Simulation summary

Rb2SnSb2 (space group No. 15), Te_Sb defect, 1 in 12 by r²SCANh -> calculated largest energy gap near the Fermi level 0.563 eV, calculated gap between the highest occupied and lowest unoccupied levels 0.528 eV, total magnetic moment per cell 1 Bohr magnetons, max. atomic spin moment m_s 0.096 Bohr magnetons
Ru2CoNi (space group No. 47) by DFT (PBEsol) -> mean density of states in a window of roughly ±0.4 eV centred on E_F 1.328 states/eV per atom, electron spin polarization in an energy window around E_F -5.31 %, max. atomic spin moment m_s 0.956 Bohr magnetons
Zr6Ga2Al, (10-10) film, about 13 Å thick (on the ordered crystal's own axes), with Zn for the outermost Ga by DFT (r2SCAN) -> calculated energy gap 0.00 eV
Pd2Pb (space group No. 62) by DFT (PBEsol) -> volume 17.5 Å3/atom
Mg3Zn4S5Se2 (space group No. 160), Mg_i^{×} defect, 42-atom cell by hybrid DFT (HSE06) -> calculated largest energy gap near the Fermi level 1.810 eV, calculated gap between the highest occupied and lowest unoccupied levels 1.810 eV
Ti6CO2 (space group No. 162), N_O defect, 1 in 6 by DFT (r2SCAN) -> mean density of states in a window of roughly ±0.4 eV centred on E_F 0.768 states/eV per atom
BaPd2Sb2 (space group No. 129), As_Sb defect (4-fold site), 1 in 12 by hybrid DFT (HSE06) -> substitutional energy 0.19 eV
Hf3SnO8 (space group No. 12), V_Hf^{×} defect (site 1 of 2), 36-atom cell by HLE16 -> total magnetic moment per cell 4.001 Bohr magnetons, max. atomic spin moment m_s 0.857 Bohr magnetons
ScBN2(001) slab (space group No. 12), 14.6 Å film by DFT (PBEsol) -> workfunction 4.39 eV
Y5PdTe4(110) slab (space group No. 87), 13.4 Å film by r²SCAN+SOC -> surface energy 0.57 J/m2
HfPd3(0001) slab (space group No. 166), 4.6 Å film by DFT (r2SCAN) -> workfunction 4.78 eV
YGe(100) slab (space group No. 62), 11.8 Å film by HSEsol -> calculated energy gap 0.00 eV; vs experiment: bulk YGe (Cmcm): band gap = 0 eV (metallic, no gap)
YbAgBi (space group No. 186) by EV93 -> mean density of states in a window of roughly ±0.2 eV centred on E_F 0.062 states/eV per atom
ScHf2NbCo8 (space group No. 160), Ir_Co defect (site 2 of 4), 1 in 24 by DFT (PBEsol) -> mean density of states in a window of roughly ±0.4 eV centred on E_F 1.279 states/eV per atom
Mg3Y2 (space group No. 123) by PET-MAD-S 1.6 (machine-learned potential) -> compression modulus 40 GPa
TiTaIn2 (space group P4/mmm) by DFT (LDA) -> mean density of states in a window of roughly ±0.2 eV centred on E_F 0.613 states/eV per atom, mean Fermi speed 3.765 10⁵ m/s